Relaxed structures from a DFT study of Cu at the coincidence interface of Mo(110) with Si-terminated 3C-SiC(111)

They can include metastable forms and reference structures, such as a clean host or a free molecule. Learned potentials proposed many of the starting structures, and made any amorphous part.

A periodic cell (C40CuMo69Si40), relaxed in r2SCAN with the first 32 atoms held:
150
Lattice="-2.7286 7.7175 0 -10.9142 0 0 0.1092 -0.5503 23.1472" pbc="T T T"
Si -10.949 0.038 20.033
Si -5.492 0.038 20.033
Si -10.917 6.227 20.016
Si -5.46 6.227 20.016
Si -8.182 1.572 20.094
Si -2.725 1.572 20.094
Si -10.912 3.148 20.081
Si -5.455 3.148 20.081
Si -8.202 4.701 20.083
Si -2.745 4.701 20.083
C -7.278 0.025 20.551
C -1.821 0.025 20.551
C -10.006 4.699 20.576
C -4.549 4.699 20.576
C -12.711 6.24 20.667
C -7.254 6.24 20.667
C -10.028 1.592 20.796
C -4.571 1.592 20.796
C -7.26 3.145 20.77
C -1.803 3.145 20.77
Mo -10.318 -0.107 22.623
Mo -4.861 -0.107 22.623
Mo -8.581 2.448 22.64
Mo -3.124 2.448 22.64
Mo -12.339 5.031 22.587
Mo -6.882 5.031 22.587
Mo -7.63 -0.115 22.688
Mo -2.173 -0.115 22.688
Mo -11.343 2.441 22.689
Mo -5.886 2.441 22.689
Mo -9.587 5.02 22.696
Mo -4.13 5.02 22.696
Mo -9.602 1.706 1.725
Mo -6.866 1.722 1.687
Mo -4.143 1.707 1.721
Mo -1.406 1.723 1.687
Mo -10.542 4.272 1.677
Mo -7.813 4.291 1.715
Mo -5.089 4.271 1.677
Mo -2.352 4.294 1.719
Mo -11.452 6.843 1.718
Mo -5.996 6.843 1.719
Mo -8.692 6.861 1.727
Mo -3.236 6.86 1.727
Mo -10.523 0.419 3.937
Mo -5.074 0.423 3.937
Mo -11.433 2.991 3.932
Mo -8.695 2.992 3.926
Mo -5.968 2.992 3.933
Mo -3.244 2.994 3.922
Mo -12.33 5.556 3.934
Mo -6.873 5.559 3.929
Mo -4.151 5.577 3.946
Mo -7.794 0.414 3.952
Mo -2.339 0.417 3.955
Mo -9.615 5.574 3.954
Mo -5.045 4.267 6.149
Mo -5.972 6.851 6.142
Mo -9.628 1.71 6.155
Mo -6.895 1.695 6.17
Mo -4.174 1.712 6.159
Mo -1.421 1.707 6.151
Mo -10.495 4.268 6.155
Mo -7.78 4.259 6.157
Mo -2.327 4.268 6.157
Mo -8.676 6.833 6.155
Mo -3.233 6.844 6.16
Mo -11.425 6.87 6.175
Mo -7.856 0.471 8.345
Mo -10.557 0.395 8.433
Mo -5.107 0.379 8.39
Mo -2.429 0.456 8.37
Mo -11.389 2.959 8.427
Mo -8.7 2.97 8.428
Mo -5.909 2.968 8.437
Mo -3.245 2.997 8.417
Mo -12.262 5.463 8.401
Mo -6.801 5.461 8.404
Mo -9.53 5.582 8.389
Mo -4.084 5.62 8.408
Mo -1.618 -0.059 10.625
Mo -4.533 1.629 10.63
Mo -9.991 1.665 10.633
Mo -7.351 3.239 10.635
Mo -1.907 3.169 10.628
Mo -10.232 4.638 10.617
Mo -4.728 4.633 10.61
Mo -12.905 6.271 10.633
Mo -7.44 6.285 10.641
Cu -9.829 7.386 10.586
Si -5.564 0.069 12.526
Si -8.238 1.582 12.501
Si -2.792 1.591 12.514
Si -11.004 3.145 12.536
Si -5.545 3.137 12.515
Si -8.288 4.705 12.522
Si -2.82 4.7 12.523
Si -5.542 6.242 12.504
Si -10.981 6.262 12.518
Si -10.957 0.07 12.563
C -1.876 0.06 13.144
C -10.059 1.617 13.143
C -4.616 1.6 13.129
C -1.894 3.145 13.142
C -7.349 3.15 13.131
C -10.086 4.697 13.143
C -4.627 4.688 13.132
C -7.355 6.247 13.145
C -7.349 0.075 13.191
C -12.791 6.236 13.164
Si -1.867 0.055 15.038
Si -10.05 1.604 15.038
Si -4.599 1.601 15.028
Si -7.33 3.142 15.027
Si -1.875 3.141 15.036
Si -10.056 4.689 15.036
Si -4.601 4.687 15.029
Si -12.776 6.228 15.047
Si -7.324 6.23 15.034
Si -7.328 0.059 15.062
C -9.139 0.063 15.65
C -3.677 0.062 15.632
C -0.953 1.599 15.643
C -9.137 3.147 15.645
C -3.685 3.144 15.641
C -11.864 4.676 15.64
C -6.409 4.68 15.63
C -9.13 6.227 15.647
C -3.675 6.226 15.639
C -6.408 1.605 15.65
Si -9.121 0.056 17.543
Si -3.662 0.056 17.535
Si -11.85 4.678 17.541
Si -6.394 4.679 17.536
Si -9.121 6.22 17.548
Si -3.667 6.22 17.546
Si -6.399 1.602 17.555
Si -0.943 1.598 17.553
Si -9.126 3.145 17.557
Si -3.671 3.144 17.555
C -10.922 0.056 18.145
C -5.462 0.057 18.142
C -10.94 6.223 18.115
C -5.484 6.223 18.112
C -8.218 1.609 18.175
C -2.761 1.609 18.172
C -10.941 3.127 18.17
C -5.484 3.131 18.171
C -8.189 4.678 18.163
C -2.734 4.678 18.161

A periodic cell (C40CuMo70Si40), relaxed in r2SCAN with the first 32 atoms held:
151
Lattice="-2.7286 7.7175 0 -10.9142 0 0 0.1092 -0.5503 23.1472" pbc="T T T"
Si -10.949 0.038 20.033
Si -5.492 0.038 20.033
Si -10.917 6.227 20.016
Si -5.46 6.227 20.016
Si -8.182 1.572 20.094
Si -2.725 1.572 20.094
Si -10.912 3.148 20.081
Si -5.455 3.148 20.081
Si -8.202 4.701 20.083
Si -2.745 4.701 20.083
C -7.278 0.025 20.551
C -1.821 0.025 20.551
C -10.006 4.699 20.576
C -4.549 4.699 20.576
C -12.711 6.24 20.667
C -7.254 6.24 20.667
C -10.028 1.592 20.796
C -4.571 1.592 20.796
C -7.26 3.145 20.77
C -1.803 3.145 20.77
Mo -10.318 -0.107 22.623
Mo -4.861 -0.107 22.623
Mo -8.581 2.448 22.64
Mo -3.124 2.448 22.64
Mo -12.339 5.031 22.587
Mo -6.882 5.031 22.587
Mo -7.63 -0.115 22.688
Mo -2.173 -0.115 22.688
Mo -11.343 2.441 22.689
Mo -5.886 2.441 22.689
Mo -9.587 5.02 22.696
Mo -4.13 5.02 22.696
Mo -9.617 1.729 1.713
Mo -6.88 1.746 1.675
Mo -4.16 1.731 1.71
Mo -1.422 1.745 1.676
Mo -10.559 4.295 1.666
Mo -7.825 4.315 1.7
Mo -5.102 4.297 1.666
Mo -2.367 4.313 1.706
Mo -11.469 6.864 1.704
Mo -8.708 6.886 1.714
Mo -6.008 6.866 1.706
Mo -3.247 6.885 1.716
Mo -10.554 0.462 3.911
Mo -7.828 0.464 3.925
Mo -5.099 0.474 3.908
Mo -2.364 0.468 3.931
Mo -11.461 3.035 3.918
Mo -8.732 3.039 3.901
Mo -6.004 3.043 3.91
Mo -3.266 3.042 3.901
Mo -12.355 5.604 3.921
Mo -9.641 5.622 3.918
Mo -6.906 5.612 3.906
Mo -4.18 5.622 3.929
Mo -9.665 1.761 6.133
Mo -6.932 1.786 6.12
Mo -4.211 1.794 6.139
Mo -1.461 1.774 6.128
Mo -10.532 4.332 6.128
Mo -7.84 4.34 6.118
Mo -5.075 4.346 6.108
Mo -2.368 4.334 6.14
Mo -11.466 6.917 6.124
Mo -8.752 6.93 6.128
Mo -6.015 6.942 6.098
Mo -3.274 6.909 6.138
Mo -6.843 5.695 8.217
Mo -8.774 3.041 8.342
Mo -6.028 3.164 8.348
Mo -10.615 0.44 8.415
Mo -7.932 0.53 8.364
Mo -2.455 0.541 8.395
Mo -5.229 0.566 8.381
Mo -11.421 3.022 8.37
Mo -3.319 3.09 8.367
Mo -12.31 5.537 8.36
Mo -9.6 5.68 8.377
Mo -4.142 5.704 8.417
Cu -7.866 4.51 10.22
Mo -4.338 1.689 10.541
Mo -7.018 6.767 10.513
Mo -9.951 1.56 10.603
Mo -6.974 2.269 10.552
Mo -1.862 3.073 10.607
Mo -4.699 4.545 10.591
Mo -10.395 4.562 10.593
Mo -12.92 6.232 10.62
Mo -9.764 7.442 10.645
Mo -1.625 -0.037 10.668
Si -10.952 3.039 12.539
Si -8.19 4.624 12.474
Si -2.774 4.618 12.512
Si -5.469 6.185 12.546
Si -10.912 -0.018 12.594
Si -5.455 0.02 12.584
Si -8.223 1.475 12.569
Si -2.732 1.526 12.575
Si -5.468 3.069 12.564
Si -10.962 6.138 12.56
C -7.296 3.056 13.129
C -10.009 4.592 13.121
C -7.292 -0.045 13.18
C -1.81 -0.005 13.198
C -10.016 1.521 13.175
C -4.545 1.546 13.207
C -1.836 3.079 13.172
C -4.57 4.627 13.153
C -12.752 6.148 13.189
C -7.282 6.166 13.165
Si -7.29 3.078 15.039
Si -10.013 4.625 15.031
Si -4.562 4.64 15.049
Si -7.286 -0.013 15.065
Si -1.825 0.008 15.073
Si -10.018 1.549 15.066
Si -4.553 1.555 15.084
Si -1.834 3.097 15.058
Si -12.743 6.171 15.068
Si -7.28 6.177 15.054
C -11.82 4.63 15.649
C -6.373 4.624 15.641
C -9.099 0.01 15.654
C -3.638 0.012 15.661
C -6.378 1.542 15.661
C -0.918 1.557 15.669
C -9.101 3.094 15.654
C -3.645 3.107 15.67
C -9.093 6.167 15.651
C -3.639 6.178 15.662
Si -11.824 4.65 17.549
Si -6.373 4.646 17.545
Si -9.098 0.026 17.55
Si -3.64 0.024 17.552
Si -6.382 1.567 17.564
Si -0.922 1.573 17.568
Si -9.104 3.117 17.564
Si -3.648 3.121 17.572
Si -9.1 6.187 17.554
Si -3.645 6.19 17.56
C -10.903 0.032 18.149
C -5.446 0.028 18.147
C -10.92 6.198 18.118
C -5.466 6.194 18.119
C -8.201 1.584 18.179
C -2.744 1.585 18.18
C -10.92 3.104 18.176
C -5.467 3.102 18.175
C -8.171 4.651 18.167
C -2.711 4.655 18.17

A periodic cell (C40CuMo69Si40), relaxed in r2SCAN with the first 32 atoms held:
150
Lattice="-2.7286 7.7175 0 -10.9142 0 0 0.1092 -0.5503 23.1472" pbc="T T T"
Si -10.949 0.038 20.033
Si -5.492 0.038 20.033
Si -10.917 6.227 20.016
Si -5.46 6.227 20.016
Si -8.182 1.572 20.094
Si -2.725 1.572 20.094
Si -10.912 3.148 20.081
Si -5.455 3.148 20.081
Si -8.202 4.701 20.083
Si -2.745 4.701 20.083
C -7.278 0.025 20.551
C -1.821 0.025 20.551
C -10.006 4.699 20.576
C -4.549 4.699 20.576
C -12.711 6.24 20.667
C -7.254 6.24 20.667
C -10.028 1.592 20.796
C -4.571 1.592 20.796
C -7.26 3.145 20.77
C -1.803 3.145 20.77
Mo -10.318 -0.107 22.623
Mo -4.861 -0.107 22.623
Mo -8.581 2.448 22.64
Mo -3.124 2.448 22.64
Mo -12.339 5.031 22.587
Mo -6.882 5.031 22.587
Mo -7.63 -0.115 22.688
Mo -2.173 -0.115 22.688
Mo -11.343 2.441 22.689
Mo -5.886 2.441 22.689
Mo -9.587 5.02 22.696
Mo -4.13 5.02 22.696
Mo -9.617 1.718 1.725
Mo -6.879 1.732 1.686
Mo -4.161 1.716 1.726
Mo -1.425 1.731 1.688
Mo -10.562 4.283 1.674
Mo -7.827 4.301 1.716
Mo -5.104 4.284 1.678
Mo -2.371 4.301 1.715
Mo -11.47 6.853 1.719
Mo -8.708 6.871 1.728
Mo -6.012 6.854 1.72
Mo -3.252 6.873 1.729
Mo -10.566 0.437 3.93
Mo -7.829 0.435 3.946
Mo -5.1 0.441 3.939
Mo -11.466 3.01 3.934
Mo -8.737 3.011 3.919
Mo -6.01 3.011 3.939
Mo -3.276 3.013 3.925
Mo -12.364 5.577 3.936
Mo -6.909 5.58 3.938
Mo -2.374 0.435 3.96
Mo -9.641 5.591 3.95
Mo -4.192 5.593 3.954
Mo -9.661 1.736 6.149
Mo -10.539 4.288 6.144
Mo -11.486 6.887 6.141
Mo -6.936 1.741 6.153
Mo -4.215 1.731 6.171
Mo -1.476 1.728 6.153
Mo -7.823 4.305 6.179
Mo -5.09 4.3 6.155
Mo -2.383 4.289 6.158
Mo -8.76 6.885 6.157
Mo -6.038 6.869 6.18
Mo -3.288 6.871 6.161
Mo -10.629 0.42 8.415
Mo -5.207 0.443 8.414
Mo -7.932 0.496 8.402
Mo -2.485 0.499 8.42
Mo -11.432 2.987 8.411
Mo -8.768 3.016 8.438
Mo -5.986 3.04 8.415
Mo -3.297 3.039 8.416
Mo -12.33 5.501 8.368
Mo -6.927 5.501 8.371
Mo -9.638 5.632 8.368
Mo -4.163 5.652 8.42
Cu -6.781 6.798 10.498
Mo -6.994 -0.163 10.603
Mo -9.909 1.595 10.629
Mo -4.496 1.678 10.627
Mo -7.34 3.122 10.647
Mo -1.85 3.168 10.628
Mo -10.172 4.573 10.607
Mo -4.692 4.599 10.626
Mo -12.878 6.279 10.627
Mo -1.546 -0.019 10.663
Si -5.411 0.003 12.518
Si -8.176 1.546 12.525
Si -2.737 1.577 12.518
Si -10.94 3.106 12.531
Si -5.504 3.121 12.535
Si -8.209 4.695 12.468
Si -2.776 4.674 12.513
Si -10.924 6.197 12.507
Si -5.516 6.213 12.515
Si -10.902 0.035 12.588
C -7.26 0.017 13.128
C -1.827 0.032 13.144
C -9.999 1.574 13.147
C -4.551 1.576 13.129
C -7.3 3.113 13.137
C -1.833 3.123 13.139
C -10.019 4.65 13.135
C -4.577 4.668 13.137
C -12.733 6.2 13.159
C -7.291 6.188 13.192
Si -7.275 0.027 15.027
Si -1.831 0.037 15.038
Si -10.009 1.583 15.043
Si -4.559 1.582 15.029
Si -7.294 3.122 15.028
Si -1.834 3.124 15.034
Si -10.015 4.663 15.029
Si -4.565 4.669 15.032
Si -12.735 6.203 15.046
Si -7.287 6.201 15.059
C -9.091 0.041 15.632
C -3.641 0.045 15.639
C -6.375 1.578 15.636
C -0.916 1.581 15.642
C -9.102 3.126 15.648
C -3.648 3.128 15.64
C -11.826 4.657 15.639
C -6.371 4.653 15.646
C -9.1 6.204 15.649
C -3.638 6.209 15.639
Si -9.094 0.044 17.536
Si -3.64 0.046 17.537
Si -6.379 1.586 17.549
Si -11.829 4.666 17.541
Si -6.371 4.664 17.543
Si -9.104 6.208 17.549
Si -3.645 6.21 17.545
Si -0.922 1.588 17.552
Si -9.105 3.134 17.558
Si -3.65 3.133 17.555
C -10.901 0.047 18.141
C -5.445 0.046 18.142
C -10.924 6.213 18.116
C -5.465 6.213 18.113
C -8.199 1.599 18.172
C -2.742 1.6 18.173
C -10.922 3.118 18.171
C -5.465 3.115 18.171
C -8.172 4.668 18.165
C -2.716 4.668 18.161

A periodic cell (C40CuMo69Si40), relaxed in r2SCAN with the first 32 atoms held:
150
Lattice="-2.7286 7.7175 0 -10.9142 0 0 0.1092 -0.5503 23.1472" pbc="T T T"
Si -10.949 0.038 20.033
Si -5.492 0.038 20.033
Si -10.917 6.227 20.016
Si -5.46 6.227 20.016
Si -8.182 1.572 20.094
Si -2.725 1.572 20.094
Si -10.912 3.148 20.081
Si -5.455 3.148 20.081
Si -8.202 4.701 20.083
Si -2.745 4.701 20.083
C -7.278 0.025 20.551
C -1.821 0.025 20.551
C -10.006 4.699 20.576
C -4.549 4.699 20.576
C -12.711 6.24 20.667
C -7.254 6.24 20.667
C -10.028 1.592 20.796
C -4.571 1.592 20.796
C -7.26 3.145 20.77
C -1.803 3.145 20.77
Mo -10.318 -0.107 22.623
Mo -4.861 -0.107 22.623
Mo -8.581 2.448 22.64
Mo -3.124 2.448 22.64
Mo -12.339 5.031 22.587
Mo -6.882 5.031 22.587
Mo -7.63 -0.115 22.688
Mo -2.173 -0.115 22.688
Mo -11.343 2.441 22.689
Mo -5.886 2.441 22.689
Mo -9.587 5.02 22.696
Mo -4.13 5.02 22.696
Mo -9.615 1.708 1.722
Mo -6.877 1.725 1.686
Mo -4.157 1.709 1.724
Mo -1.422 1.726 1.687
Mo -10.555 4.275 1.675
Mo -7.821 4.294 1.714
Mo -5.099 4.276 1.676
Mo -2.365 4.293 1.716
Mo -11.464 6.844 1.715
Mo -6.008 6.846 1.716
Mo -8.704 6.863 1.73
Mo -3.249 6.862 1.731
Mo -10.552 0.424 3.927
Mo -5.092 0.428 3.928
Mo -11.456 2.994 3.935
Mo -8.722 2.999 3.92
Mo -5.999 2.998 3.938
Mo -3.268 3.006 3.926
Mo -12.354 5.566 3.936
Mo -9.632 5.579 3.942
Mo -6.89 5.563 3.939
Mo -4.177 5.583 3.945
Mo -7.823 0.424 3.951
Mo -2.362 0.424 3.953
Mo -1.459 1.716 6.149
Mo -10.528 4.273 6.146
Mo -11.468 6.858 6.139
Mo -8.727 6.852 6.146
Mo -6.016 6.865 6.146
Mo -9.659 1.717 6.159
Mo -6.911 1.72 6.152
Mo -4.203 1.72 6.163
Mo -7.831 4.269 6.163
Mo -5.082 4.266 6.176
Mo -2.368 4.272 6.162
Mo -3.275 6.849 6.166
Mo -7.939 0.443 8.35
Mo -5.19 0.438 8.425
Mo -2.475 0.474 8.405
Mo -11.417 2.984 8.4
Mo -8.753 2.975 8.383
Mo -5.999 2.979 8.425
Mo -3.307 3.009 8.412
Mo -12.3 5.483 8.387
Mo -6.841 5.515 8.36
Mo -9.561 5.615 8.399
Mo -4.125 5.639 8.432
Mo -10.634 0.395 8.453
Cu -7.503 3.798 10.453
Mo -7.142 -0.098 10.628
Mo -9.91 1.627 10.615
Mo -4.415 1.608 10.634
Mo -1.866 3.164 10.611
Mo -10.232 4.627 10.606
Mo -4.735 4.58 10.611
Mo -12.916 6.233 10.64
Mo -7.396 6.424 10.609
Mo -1.628 -0.016 10.658
Si -8.189 1.613 12.488
Si -2.746 1.586 12.546
Si -10.959 3.123 12.525
Si -5.555 3.116 12.49
Si -8.215 4.664 12.508
Si -2.804 4.673 12.521
Si -10.964 6.22 12.527
Si -5.497 6.222 12.511
Si -10.922 0.055 12.564
Si -5.492 0.068 12.554
C -7.309 0.051 13.147
C -10.017 1.595 13.137
C -4.575 1.601 13.137
C -1.849 3.135 13.146
C -10.031 4.67 13.127
C -4.603 4.662 13.131
C -7.309 6.225 13.143
C -1.836 0.044 13.155
C -7.313 3.122 13.183
C -12.764 6.211 13.161
Si -7.303 0.048 15.037
Si -1.842 0.044 15.043
Si -10.023 1.596 15.035
Si -4.574 1.597 15.034
Si -1.847 3.134 15.04
Si -10.027 4.675 15.029
Si -4.584 4.672 15.027
Si -12.755 6.214 15.045
Si -7.297 6.22 15.035
Si -7.306 3.129 15.054
C -9.112 0.052 15.636
C -3.654 0.055 15.634
C -0.928 1.59 15.645
C -3.66 3.138 15.645
C -11.838 4.669 15.638
C -6.386 4.673 15.644
C -9.109 6.218 15.637
C -3.654 6.213 15.639
C -6.385 1.585 15.655
C -9.12 3.137 15.657
Si -9.105 0.05 17.537
Si -3.648 0.05 17.536
Si -11.836 4.673 17.54
Si -6.38 4.676 17.541
Si -9.109 6.215 17.544
Si -3.653 6.213 17.545
Si -6.385 1.59 17.557
Si -0.929 1.593 17.553
Si -9.116 3.139 17.561
Si -3.658 3.14 17.557
C -5.45 0.049 18.145
C -10.909 0.05 18.142
C -10.928 6.219 18.114
C -5.471 6.22 18.115
C -8.207 1.604 18.175
C -2.75 1.604 18.173
C -10.931 3.123 18.174
C -5.473 3.124 18.171
C -8.179 4.674 18.164
C -2.721 4.673 18.162

A periodic cell (C40CuMo70Si40), relaxed in r2SCAN with the first 32 atoms held:
151
Lattice="-2.7286 7.7175 0 -10.9142 0 0 0.1092 -0.5503 23.1472" pbc="T T T"
Si -10.949 0.038 20.033
Si -5.492 0.038 20.033
Si -10.917 6.227 20.016
Si -5.46 6.227 20.016
Si -8.182 1.572 20.094
Si -2.725 1.572 20.094
Si -10.912 3.148 20.081
Si -5.455 3.148 20.081
Si -8.202 4.701 20.083
Si -2.745 4.701 20.083
C -7.278 0.025 20.551
C -1.821 0.025 20.551
C -10.006 4.699 20.576
C -4.549 4.699 20.576
C -12.711 6.24 20.667
C -7.254 6.24 20.667
C -10.028 1.592 20.796
C -4.571 1.592 20.796
C -7.26 3.145 20.77
C -1.803 3.145 20.77
Mo -10.318 -0.107 22.623
Mo -4.861 -0.107 22.623
Mo -8.581 2.448 22.64
Mo -3.124 2.448 22.64
Mo -12.339 5.031 22.587
Mo -6.882 5.031 22.587
Mo -7.63 -0.115 22.688
Mo -2.173 -0.115 22.688
Mo -11.343 2.441 22.689
Mo -5.886 2.441 22.689
Mo -9.587 5.02 22.696
Mo -4.13 5.02 22.696
Mo -9.607 1.711 1.711
Mo -6.871 1.728 1.673
Mo -4.145 1.715 1.708
Mo -1.408 1.73 1.674
Mo -10.546 4.28 1.666
Mo -7.816 4.297 1.698
Mo -5.093 4.278 1.662
Mo -2.355 4.299 1.703
Mo -11.456 6.848 1.704
Mo -5.999 6.848 1.703
Mo -8.695 6.869 1.713
Mo -3.239 6.866 1.715
Mo -10.531 0.436 3.913
Mo -7.803 0.427 3.925
Mo -5.078 0.43 3.902
Mo -2.346 0.431 3.925
Mo -11.44 3 3.913
Mo -8.706 3.008 3.902
Mo -5.984 3.006 3.907
Mo -3.25 3.003 3.897
Mo -12.336 5.566 3.911
Mo -9.618 5.579 3.925
Mo -6.882 5.572 3.906
Mo -4.159 5.589 3.92
Mo -9.644 1.729 6.133
Mo -6.884 1.73 6.1
Mo -4.172 1.742 6.119
Mo -1.43 1.726 6.127
Mo -10.502 4.28 6.138
Mo -7.801 4.281 6.143
Mo -5.065 4.28 6.107
Mo -2.34 4.283 6.124
Mo -11.438 6.868 6.118
Mo -8.693 6.853 6.111
Mo -5.988 6.87 6.097
Mo -3.246 6.87 6.114
Mo -7.825 0.479 8.233
Mo -5.063 0.421 8.321
Mo -2.396 0.494 8.328
Mo -12.309 5.506 8.293
Mo -4.168 5.62 8.3
Mo -10.57 0.394 8.416
Mo -11.395 2.997 8.414
Mo -8.709 2.996 8.405
Mo -5.957 2.976 8.388
Mo -3.253 3.029 8.39
Mo -6.866 5.51 8.377
Mo -9.559 5.634 8.408
Cu -11.387 6.911 10.259
Mo -6.709 0.551 10.501
Mo -4.861 4.578 10.539
Mo -2.562 5.785 10.496
Mo -1.725 -0.092 10.621
Mo -9.993 1.632 10.61
Mo -4.367 1.688 10.561
Mo -10.158 4.558 10.61
Mo -7.339 3.225 10.674
Mo -1.901 3.158 10.677
Mo -7.416 6.322 10.651
Si -0.055 0.004 12.532
Si -8.226 1.59 12.526
Si -10.986 3.116 12.539
Si -8.276 4.712 12.535
Si -11.013 6.25 12.492
Si -5.513 6.193 12.544
Si -5.487 0.054 12.61
Si -2.77 1.558 12.58
Si -5.525 3.113 12.554
Si -2.816 4.639 12.648
C -10.053 1.568 13.129
C -10.083 4.693 13.13
C -7.326 0.049 13.167
C -1.865 0.02 13.182
C -4.586 1.592 13.189
C -7.344 3.15 13.159
C -1.865 3.099 13.193
C -4.621 4.646 13.21
C -12.786 6.207 13.206
C -7.32 6.224 13.186
Si -10.044 1.582 15.034
Si -7.327 3.138 15.046
Si -10.055 4.682 15.032
Si -7.315 0.05 15.056
Si -1.857 0.033 15.066
Si -4.583 1.596 15.078
Si -1.856 3.12 15.076
Si -4.601 4.668 15.087
Si -12.773 6.217 15.075
Si -7.311 6.217 15.069
C -9.14 3.136 15.642
C -9.124 0.053 15.654
C -3.667 0.05 15.661
C -6.404 1.596 15.66
C -0.939 1.578 15.663
C -3.669 3.133 15.682
C -11.855 4.665 15.658
C -6.408 4.667 15.668
C -9.125 6.218 15.651
C -3.67 6.211 15.674
Si -9.113 0.051 17.547
Si -3.656 0.048 17.553
Si -6.398 1.595 17.563
Si -0.934 1.588 17.565
Si -9.127 3.138 17.558
Si -3.663 3.138 17.579
Si -11.843 4.671 17.552
Si -6.394 4.671 17.558
Si -9.12 6.214 17.553
Si -3.662 6.213 17.566
C -5.461 0.051 18.147
C -10.936 6.218 18.119
C -5.481 6.216 18.125
C -10.914 0.049 18.152
C -8.215 1.606 18.178
C -2.754 1.601 18.183
C -10.937 3.121 18.176
C -5.481 3.122 18.18
C -8.192 4.671 18.168
C -2.727 4.672 18.174

A periodic cell (C40CuMo69Si40), relaxed in r2SCAN with the first 32 atoms held:
150
Lattice="-2.7286 7.7175 0 -10.9142 0 0 0.1092 -0.5503 23.1472" pbc="T T T"
Si -10.949 0.038 20.033
Si -5.492 0.038 20.033
Si -10.917 6.227 20.016
Si -5.46 6.227 20.016
Si -8.182 1.572 20.094
Si -2.725 1.572 20.094
Si -10.912 3.148 20.081
Si -5.455 3.148 20.081
Si -8.202 4.701 20.083
Si -2.745 4.701 20.083
C -7.278 0.025 20.551
C -1.821 0.025 20.551
C -10.006 4.699 20.576
C -4.549 4.699 20.576
C -12.711 6.24 20.667
C -7.254 6.24 20.667
C -10.028 1.592 20.796
C -4.571 1.592 20.796
C -7.26 3.145 20.77
C -1.803 3.145 20.77
Mo -10.318 -0.107 22.623
Mo -4.861 -0.107 22.623
Mo -8.581 2.448 22.64
Mo -3.124 2.448 22.64
Mo -12.339 5.031 22.587
Mo -6.882 5.031 22.587
Mo -7.63 -0.115 22.688
Mo -2.173 -0.115 22.688
Mo -11.343 2.441 22.689
Mo -5.886 2.441 22.689
Mo -9.587 5.02 22.696
Mo -4.13 5.02 22.696
Mo -9.629 1.688 1.725
Mo -6.89 1.705 1.685
Mo -4.169 1.688 1.724
Mo -1.434 1.707 1.687
Mo -10.57 4.258 1.676
Mo -7.835 4.271 1.715
Mo -5.11 4.257 1.677
Mo -2.379 4.272 1.717
Mo -11.481 6.823 1.712
Mo -8.717 6.843 1.728
Mo -6.021 6.826 1.716
Mo -3.262 6.843 1.729
Mo -10.579 0.388 3.927
Mo -7.846 0.381 3.947
Mo -5.121 0.386 3.929
Mo -11.48 2.959 3.935
Mo -8.75 2.96 3.918
Mo -6.019 2.959 3.94
Mo -3.291 2.961 3.926
Mo -12.388 5.531 3.944
Mo -9.663 5.542 3.944
Mo -6.921 5.527 3.935
Mo -2.38 0.379 3.959
Mo -4.202 5.539 3.953
Mo -6.964 1.651 6.14
Mo -7.866 4.21 6.148
Mo -11.517 6.802 6.146
Mo -8.766 6.791 6.149
Mo -6.061 6.801 6.146
Mo -9.699 1.655 6.159
Mo -4.229 1.653 6.16
Mo -1.505 1.654 6.156
Mo -10.577 4.213 6.156
Mo -5.105 4.218 6.168
Mo -2.401 4.206 6.167
Mo -3.322 6.776 6.191
Mo -5.232 0.323 8.42
Mo -2.52 0.341 8.41
Mo -10.676 0.363 8.421
Mo -8.006 0.352 8.409
Mo -6.057 2.83 8.376
Mo -11.474 2.905 8.428
Mo -8.794 2.918 8.41
Mo -3.348 2.922 8.418
Mo -12.385 5.406 8.408
Mo -6.909 5.384 8.355
Mo -9.641 5.549 8.39
Mo -4.163 5.567 8.421
Cu -5 4.284 10.385
Mo -7.062 -0.051 10.639
Mo -4.479 1.613 10.61
Mo -9.959 1.68 10.63
Mo -7.409 3.196 10.62
Mo -1.964 3.323 10.613
Mo -10.199 4.633 10.608
Mo -7.28 6.316 10.607
Mo -12.723 6.386 10.644
Mo -1.616 0.087 10.668
Si -5.437 0.089 12.543
Si -8.179 1.62 12.514
Si -2.735 1.651 12.517
Si -10.96 3.173 12.537
Si -5.451 3.224 12.497
Si -8.218 4.727 12.502
Si -2.784 4.766 12.513
Si -5.429 6.244 12.487
Si -10.926 6.262 12.537
Si -10.907 0.099 12.576
C -7.263 0.086 13.146
C -1.819 0.103 13.149
C -10 1.643 13.142
C -4.55 1.653 13.121
C -7.269 3.181 13.121
C -1.84 3.199 13.142
C -10.018 4.711 13.145
C -7.262 6.257 13.136
C -4.545 4.739 13.19
C -12.728 6.276 13.173
Si -7.278 0.077 15.038
Si -1.827 0.081 15.037
Si -10.01 1.629 15.04
Si -4.555 1.63 15.026
Si -7.283 3.165 15.023
Si -1.838 3.17 15.036
Si -10.014 4.707 15.038
Si -7.272 6.244 15.03
Si -4.554 4.716 15.059
Si -12.735 6.253 15.052
C -9.09 0.087 15.639
C -3.64 0.084 15.628
C -6.37 1.621 15.639
C -0.915 1.625 15.642
C -9.096 3.167 15.645
C -11.825 4.699 15.641
C -6.37 4.697 15.643
C -9.088 6.247 15.636
C -3.644 3.164 15.655
C -3.631 6.258 15.656
Si -9.093 0.07 17.539
Si -3.639 0.068 17.533
Si -11.828 4.691 17.542
Si -6.373 4.69 17.541
Si -9.098 6.233 17.544
Si -6.376 1.612 17.55
Si -0.92 1.612 17.552
Si -9.102 3.157 17.557
Si -3.647 3.154 17.56
Si -3.641 6.238 17.552
C -10.898 0.071 18.146
C -5.443 0.068 18.141
C -10.919 6.235 18.112
C -5.464 6.235 18.113
C -8.196 1.621 18.174
C -2.741 1.618 18.175
C -10.92 3.139 18.17
C -5.465 3.139 18.171
C -8.172 4.69 18.164
C -2.714 4.689 18.164
